## 4H-carborundum, oxygen replacing carbon (O_C), 4H polytype, hexagonal (h) C site, charge +2, no free-carrier scattering, 1e20 defects/cm³, averaged over directions
r2SCAN + T-matrix and Boltzmann transport results
remark: this method missed its lab check on dopants that give free carriers; the defect's scattering is probably a little low
reduction of the lattice thermal conductivity at 300 K: 44 %
added thermal resistivity at 300 K: 1.8 m K/kW